GGA-PBEsol run on LaYGa2O6 (space group P4/mmm) finished: mean atomic volume = 11.2 Å³ per atom